Task: estimate the DFT (PBEsol) result for the (11$\bar{2}$0) facet of ZrCrCN [R3m] (9.4 Å thin film) (remark: not the ground state; doubtful).
Answer: calculated electronic band gap 0.0 eV

Task: estimate the PBEsol+D3(BJ) result for an aluminum substitutional on magnesium (site 1 of 3) in Ga$_2$Mg$_6$Sr [P4/mmm] (1 in every 24 substituted).
Answer: DOS within ~0.4 eV of E$_F$ 0.400 states/eV per atom

Q: What does PBEsol+D3(BJ) give for a neutral phosphorus-on-aluminum antisite in AlIn$_2$P$_3$ [C222$_1$] (24-atom supercell, elemental reference states) (remark: doubtful: it includes the strain energy of another functional's geometry)?
A: The energy of formation is 2.9 eV.

Q: What does DFT (PBEsol) give for Au5Ag6Sn [Immm]?
A: The DOS within ~0.4 eV of E$_F$ is 0.286 states/eV per atom.